## gaseous TiCpH, name: (cyclopentadienyl)hydridotitanium
ωB97X-D3(BJ) results
center-to-ligand d_min(Ti–C): 2.323 Å
longest Ti(center)–C(ligand) distance: 2.397 Å
center–ligand internuclear distance R(Ti–H): 1.830 Å
Cp–Ti–H bond angle: 174 deg

## gaseous TiCpBr3⁻, doublet, anion of: tribromo(cyclopentadienyl)titanium
ωB97X-D3(BJ) results
center-to-ligand d_min(Ti–C): 2.318 Å
longest Ti(center)–C(ligand) distance: 2.400 Å
center-to-ligand d_min(Ti–Br): 2.473 Å
longest Ti(center)–Br(ligand) distance: 2.497 Å
smallest Br–Ti–Br bond angle: 101 deg
maximum Br-Ti-Br angle: 103 deg

## gaseous TiMe4⁺, doublet, rearranged, cation of: tetramethyltitanium
ωB97X-D3(BJ) results
minimum internuclear distance r_min(Ti–C): 2.023 Å

## gaseous TiCpH3, name: (cyclopentadienyl)trihydridotitanium
ωB97X-D3(BJ) results
center-to-ligand d_min(Ti–C): 2.322 Å
longest Ti(center)–C(ligand) distance: 2.335 Å
center–ligand internuclear distance R(Ti–H): 1.705 Å
θ_min(Cp–Ti–H): 109 deg
maximum Cp–Ti–H angle: 110 deg
smallest H–Ti–H bond angle: 109 deg

## gaseous Ti(MeCp)F3, name: trifluoro(methylcyclopentadienyl)titanium
ωB97X-D3(BJ) results
center-to-ligand d_min(Ti–C): 2.334 Å
longest Ti(center)–C(ligand) distance: 2.364 Å
center–ligand internuclear distance R(Ti–F): 1.775 Å
smallest F–Ti–F bond angle: 104 deg
maximum F-Ti-F angle: 105 deg
smallest F-Ti-MeCp angle: 113 degrees

## gaseous TiCpH2, name: (cyclopentadienyl)dihydridotitanium
ωB97X-D3(BJ) results
center-to-ligand d_min(Ti–C): 2.321 Å
longest Ti(center)–C(ligand) distance: 2.363 Å
center–ligand internuclear distance R(Ti–H): 1.758 Å
Cp–Ti–H bond angle: 118 deg
hydrogen–titanium–hydrogen angle: 124 deg

## gaseous TiCp(OMe), name: (cyclopentadienyl)(methoxo)titanium
ωB97X-D3(BJ) results
center-to-ligand d_min(Ti–C): 2.332 Å
longest Ti(center)–C(ligand) distance: 2.398 Å
d(Ti–O): 1.829 Å
Cp–Ti–O bond angle: 178 deg

## gaseous Ti(C5Me5)Et3
PBE0-D3(BJ) results
shortest Ti-C distance, centre to ligand: 2.095 Å
longest Ti–C coordination distance at the Ti center: 2.383 Å
q_IAO of the central Ti: 1.34 e
Q_Bader of the central Ti: 1.88 e

## gaseous TiCpCl, name: chloro(cyclopentadienyl)titanium
ωB97X-D3(BJ) results
center-to-ligand d_min(Ti–C): 2.314 Å
longest Ti(center)–C(ligand) distance: 2.378 Å
d(Ti–Cl): 2.279 Å
∠(Cl–Ti–Cp_cent): 178 deg

## gaseous Ti(C5Me5)F3
PBE0-D3(BJ) results
shortest Ti-C distance, centre to ligand: 2.336 Å
longest Ti–C coordination distance at the Ti center: 2.352 Å
r(Ti-F) between the central atom and the ligand: 1.784 Å
q_IAO of the central Ti: 1.62 e
Q_Bader of the central Ti: 2.25 e

## gaseous Ti(vinyl)Cl3⁺, doublet, rearranged, cation of: trichloro(vinyl)titanium
ωB97X-D3(BJ) results
minimum internuclear distance r_min(Ti–C): 2.438 Å
minimum internuclear distance r_min(Ti–Cl): 2.146 Å

## gaseous TiCp2⁺, doublet, cation of: bis(cyclopentadienyl)titanium
ωB97X-D3(BJ) results
center-to-ligand d_min(Ti–C): 2.261 Å
longest Ti(center)–C(ligand) distance: 2.332 Å
Cp–Ti–Cp bond angle: 147 deg